Calculated properties

crystal  case  functional  remark  log10 of the uptake rate on Ru(0001) over that on SiO2 (150 °C)  log10 of the uptake rate on Ru(0001) over that on SiO2 (250 °C)
clean Ru(0001) compared with amorphous SiO2 with an OH density of 4.1 nm⁻²  initial uptake of dicarbonyl(cyclopentadienyl)(ethyl)ruthenium after the inhibitor (dimethylamino)trimethylsilane (100 Pa; a layer with a one-molecule gap in each cell wherever it stays), precursor pressure of 10 Pa  transition-state theory on rev-vdW-DF2//r2SCAN+rVV10 (no better than guessing on published processes)  this method missed its lab check on sticking probabilities; first steps on ideal surfaces, not a film's selectivity; one patch of a glass that a learned potential made; the slab has a lower form; this approach missed its lab check on selectivity; uptake on Ru(0001) may be too high; uptake on SiO2 may be too high  20.5  17.3